Calculated properties

We ran r²SCAN on the (221) surface of NiF2 (Pbcn) and found that its specific surface energy is 0.81 J m⁻².

When the (01-15) facet of NaVO<sub>3</sub> (R3c) is calculated with r²SCAN, the specific surface energy is 0.59 J m⁻².

When the (110) facet of ZnSc<sub>6</sub>N<sub>4</sub> (I4/mmm) is calculated with r²SCAN, the specific surface energy is 1.23 J m⁻².

When the (112) facet of Li<sub>2</sub>BeSiO<sub>4</sub> (I-4) is calculated with r²SCAN, the specific surface energy is 1.30 J m⁻².

When the (001) facet of LiCuSb (P4/nmm) is calculated with r²SCAN, the specific surface energy is 0.34 J m⁻².

We ran r²SCAN on the (112) surface of TiW7 (P4/mmm) and found that its specific surface energy is 3.40 J m⁻².

We ran r²SCAN on the (11-2) facet of RhSnSbO<sub>6</sub> (Pc) (remark: may be polar) and found that its specific surface energy is 1.53 J m⁻².

When the (310) facet of Pb<sub>4</sub>Ta<sub>6</sub>O<sub>19</sub> (I23) is calculated with r²SCAN, the specific surface energy is 0.87 J m⁻².

We ran r²SCAN on the (001) facet of Zn<sub>2</sub>Ti<sub>3</sub>O<sub>8</sub> (P-1) and found that its specific surface energy is 0.58 J m⁻².

When the (10-10) facet of Zr<sub>2</sub>GaC MAX phase is calculated with r²SCAN, the specific surface energy is 1.72 J m⁻².

We ran r2SCAN+rVV10 on the (100) facet of Sc<sub>3</sub>AlO (Pm-3m) and found that its specific surface energy is 1.48 J m⁻².

We ran r²SCAN on the (101) facet of Y<sub>4</sub>NbN<sub>5</sub> (C2/m) and found that its specific surface energy is 1.21 J m⁻².

When the (100) facet of MgBe<sub>2</sub>O<sub>3</sub> (Cmc2<sub>1</sub>) is calculated with r²SCAN, the specific surface energy is 1.41 J m⁻².

We ran r²SCAN on the (211) facet of MoTc<sub>4</sub>Si<sub>3</sub> (C2/m) and found that its specific surface energy is 2.28 J m⁻².

When the (211) facet of Ba<sub>4</sub>Zr<sub>3</sub>TiO<sub>12</sub> (I4mm) is calculated with r²SCAN, the specific surface energy is 1.33 J m⁻².

We ran r²SCAN on the (10-12) facet of Ti<sub>2</sub>Nb<sub>3</sub>Al (P-3m1) and found that its specific surface energy is 2.30 J m⁻².